DFT results

* reduced-density amorphous InGaZnO4 (ρ = 5.24 g cm⁻³), H atom (of a hydroxyl; nearest O at 0.982 and 2.01 Å; its O has Ga at 1.86 Å (which has 4 O), Zn at 1.92 Å (4 O)) at interstitial H (charge +1; as a hydroxyl; nearest metals Ga at 2.4 Å, Zn at 2.4 Å, In at 3.1 Å, Ga at 3.3 Å and Ga at 3.3 Å): HSE06 on r²SCAN geometries (remark: such values missed their lab check, which had only other elements; a learned potential made the glass) ²H C_Q 0.245 MHz, quadrupolar asymmetry parameter η_Q 0.10